Computed values

| crystal | space group | system | method | remark | result |
|---|---|---|---|---|---|
| rutile tin dioxide | P4$_2$/mnm, No. 136 | defect pair of substitutional fluorine on the oxygen site and substitutional nitrogen on the oxygen site (FO–NO), most stable configuration of each charge state | hybrid DFT (HSE06) | not checked against measurements | relaxation volume (charge +1, Fermi level at the valence band top) 3.7 Å³; relaxation volume (charge +1, Fermi level at the conduction band bottom) 12.5 Å³ |
| hexagonal ruthenium | P6$_3$/mmc, No. 194 | substitutional silicon dopant (SiRu) | DFT (r2SCAN) | - | relaxation volume (216-site supercell) -1.0 Å³; distance from the defect atom to the nearest Ru atom 2.64 Å; Bader charge of the Si defect atom 0.34 e |
| InGaZnO4 | P2/m | N on O's site next to Sn on Ga's site, with its cations ordered, in its lowest form at each charge | hybrid DFT (HSE06) | not checked against measurements | relaxation volume (charge +1, Fermi level at the valence band top) 11.9 Å³; relaxation volume (charge +1, Fermi level at the conduction band bottom) 15.6 Å³ |
| zinc-blende GaSb | F-43m | interstitial O, in the lowest form on its migration path | hybrid DFT (HSE06) | not checked against measurements | relaxation volume (charge 0) 15.1 Å³ |
| orthorhombic nickel monosilicide | Pnma, No. 62 | substitutional copper on the nickel site (CuNi) | DFT (r2SCAN) | - | relaxation volume (192-site supercell) 2.6 Å³; distance from the defect atom to the nearest Si atom 2.32 Å; Bader charge of the Cu defect atom -0.25 e |
| C | Fd-3m | Al on C's site, in its lowest form at each charge | DFT (r2SCAN) | - | relaxation volume (charge 0) 10.3 Å³; slope of the formation energy with tensile biaxial strain in the (001) plane (charge 0) -515 meV/%; slope of the formation energy with tensile strain under uniaxial stress along [110] (charge 0, minimum over orientations) -281 meV/%; slope of the formation energy with tensile strain under uniaxial stress along [110] (charge 0, maximum over orientations) -228 meV/% |
| 4H-silicon carbide | P6$_3$mc, No. 186 | defect pair of substitutional chlorine on the carbon site and the carbon vacancy (ClC–VC), most stable configuration of each charge state | hybrid DFT (HSE06) | not checked against measurements | relaxation volume (charge +2, Fermi level at the valence band top) 7.8 Å³; relaxation volume (charge +2, Fermi level at the conduction band bottom) 8.5 Å³; slope of the formation energy with tensile biaxial strain in the (001) plane (charge +2, Fermi level at the valence band top) -254 meV/%; slope of the formation energy with tensile strain under uniaxial stress along [100] (charge +2, Fermi level at the valence band top, minimum over orientations) -219 meV/%; slope of the formation energy with tensile strain under uniaxial stress along [100] (charge +2, Fermi level at the valence band top, maximum over orientations) 22 meV/% |
| germanium | - | defect pair of a fluorine interstitial and a fluorine interstitial (F$_\text{i}$–F$_\text{i}$), most stable configuration of each charge state | DD-r2SCAN | - | relaxation volume (charge 0) 17.4 Å³; slope of the formation energy with tensile biaxial strain in the (001) plane (charge 0, minimum over orientations) -194 meV/%; slope of the formation energy with tensile biaxial strain in the (001) plane (charge 0, maximum over orientations) -60 meV/%; slope of the formation energy with tensile strain under uniaxial stress along [110] (charge 0, minimum over orientations) -179 meV/%; slope of the formation energy with tensile strain under uniaxial stress along [110] (charge 0, maximum over orientations) -7 meV/% |
| zinc-blende SiGe | F-43m | interstitial B, an ordered alloy, in its lowest form at each charge | DFT (r2SCAN) | not checked against measurements | relaxation volume (charge +1, Fermi level at the valence band top) 0.2 Å³; relaxation volume (charge +1, Fermi level at the conduction band bottom) -2.6 Å³; slope of the formation energy with tensile biaxial strain in the (001) plane (charge +1, Fermi level at the valence band top) -1 meV/%; slope of the formation energy with tensile strain under uniaxial stress along [110] (charge +1, Fermi level at the valence band top, minimum over orientations) -8 meV/%; slope of the formation energy with tensile strain under uniaxial stress along [110] (charge +1, Fermi level at the valence band top, maximum over orientations) 7 meV/% |
| m-hafnium oxide | - | defect pair of substitutional carbon on the oxygen site and substitutional titanium on the hafnium site (CO–TiHf), most stable configuration of each charge state | hybrid DFT (HSE06) | an unsure charge correction; energies and stresses disagree on it; not checked against measurements | relaxation volume (charge +4, Fermi level at the valence band top) 4.0 Å³; relaxation volume (charge +4, Fermi level at the conduction band bottom) 4.3 Å³ |
| wurtzite AlN | P63mc | O on N's site next to O on N's site, in its lowest form at each charge | DD-r2SCAN | not checked against measurements | relaxation volume (charge -2, Fermi level at the valence band top) 10.1 Å³; relaxation volume (charge -2, Fermi level at the conduction band bottom) -3.9 Å³; slope of the formation energy with tensile biaxial strain in the (001) plane (charge -2, Fermi level at the valence band top) -441 meV/%; slope of the formation energy with tensile strain under uniaxial stress along [100] (charge -2, Fermi level at the valence band top) -157 meV/% |
| cubic trinickel silicide | Pm-3m, No. 221 | H bound to the Si vacancy, H at a site neighboring 3 Ni | DFT (r2SCAN) | rough, from a coarse k-mesh | relaxation volume -1.7 Å³ |
| cubic nickel disilicide | Fm-3m, No. 225 | copper interstitial (Cu$_\text{i}$) | DFT (r2SCAN) | the real crystal may never be dilute in its defects | relaxation volume (192-site supercell) 11.2 Å³; distance from the defect atom to the nearest Si atom 2.44 Å; Bader charge of the Cu defect atom 0.13 e |
| alpha-Al2O3 | R-3c | interstitial H next to interstitial O, in its lowest form at each charge | DFT (r2SCAN) | not checked against measurements | relaxation volume (charge +1, Fermi level at the valence band top) 11.2 Å³; relaxation volume (charge +1, Fermi level at the conduction band bottom) 19.2 Å³; slope of the formation energy with tensile biaxial strain in the (001) plane (charge +1, Fermi level at the valence band top) -227 meV/%; slope of the formation energy with tensile strain under uniaxial stress along [100] (charge +1, Fermi level at the valence band top, minimum over orientations) -135 meV/%; slope of the formation energy with tensile strain under uniaxial stress along [100] (charge +1, Fermi level at the valence band top, maximum over orientations) -11 meV/% |
| Pt | Fm-3m | Be on Pt's site | DFT-PBEsol | this method missed its lab check | relaxation volume -4.9 Å³; slope of the formation energy with tensile biaxial strain in the (111) plane 69 meV/%; slope of the formation energy with tensile strain under uniaxial stress along [100] 15 meV/% |
| cubic rhodium | Fm-3m, No. 225 | sulfur interstitial (S$_\text{i}$) | DFT (r2SCAN) | - | relaxation volume (216-site supercell) 19.6 Å³; distance from the defect atom to the nearest Rh atom 2.13 Å; Bader charge of the S defect atom -0.20 e |
| silicon | - | copper interstitial (Cu$_\text{i}$), most stable configuration of each charge state | DD-r2SCAN | - | relaxation volume (charge +1, Fermi level at the valence band top) 5.6 Å³; relaxation volume (charge +1, Fermi level at the conduction band bottom) 2.8 Å³; slope of the formation energy with tensile biaxial strain in the (001) plane (charge +1, Fermi level at the valence band top) -44 meV/%; slope of the formation energy with tensile strain under uniaxial stress along [110] (charge +1, Fermi level at the valence band top) -20 meV/% |
| C54 titanium disilicide | Fddd, No. 70 | substitutional yttrium on the titanium site (YTi) | RPBE | not checked against measurements | relaxation volume 16.0 Å³; slope of the formation energy with tensile biaxial strain in the (001) plane -199 meV/%; slope of the formation energy with tensile strain under uniaxial stress along [100] -92 meV/% |
| B2 ruthenium aluminide | - | substitutional tantalum on the aluminum site (TaAl) | DFT-PBEsol | not checked against measurements | relaxation volume 4.9 Å³; slope of the formation energy with tensile biaxial strain in the (001) plane -70 meV/%; slope of the formation energy with tensile strain under uniaxial stress along [100] -24 meV/% |
| Ir | Fm-3m | off-center N on Ir's site | DFT (r2SCAN) | - | relaxation volume (216-site supercell) -0.4 Å³; distance from the defect atom to the nearest Ir atom 1.96 Å; displacement of the N defect atom from the center of its site 1.05 Å; Bader charge of the N defect atom -0.76 e |
| rutile germanium dioxide | P4$_2$/mnm, No. 136 | defect pair of substitutional fluorine on the oxygen site and the oxygen vacancy (FO–VO), most stable configuration of each charge state | DFT (r2SCAN) | not checked against measurements | relaxation volume (charge +1, Fermi level at the valence band top) 3.9 Å³; relaxation volume (charge +1, Fermi level at the conduction band bottom) 12.2 Å³; slope of the formation energy with tensile biaxial strain in the (001) plane (charge +1, Fermi level at the valence band top) -191 meV/%; slope of the formation energy with tensile strain under uniaxial stress along [100] (charge +1, Fermi level at the valence band top) -51 meV/% |
| alpha-Ti | P63/mmc | Mg on Ti's site | DFT-PBEsol | this method missed its lab check | relaxation volume 2.8 Å³; slope of the formation energy with tensile biaxial strain in the (001) plane -13 meV/%; slope of the formation energy with tensile strain under uniaxial stress along [100] -4 meV/% |
| m-zirconia | - | tin interstitial (Sn$_\text{i}$), ground-state configuration along the migration path | DFT-PBEsol | a rival form or path lies close; not checked against measurements | relaxation volume (charge 0) 21.0 Å³ |
| monoclinic HZO | Pc, No. 7 | substitutional titanium on the hafnium site (TiHf), chemically ordered alloy, most stable configuration at every charge state | DD-r2SCAN | not checked against measurements | relaxation volume (charge -2, Fermi level at the valence band top) 4.3 Å³; relaxation volume (charge -2, Fermi level at the conduction band bottom) -0.1 Å³ |